Simulation summary

Mo2WRu3Ni6 in No. 12, (001) biaxial strain, ε = -3.6%; hybrid DFT (HSE06); calculated bandgap 0.00 eV